Q: What does PET-OMat-S (machine-learned potential) give for TaNbSi2C4 (P-42m)?
A: The mixing energy relative to NbSiC₂ and TaSiC₂ in the P4̄m2 structure is 1.547 meV/atom.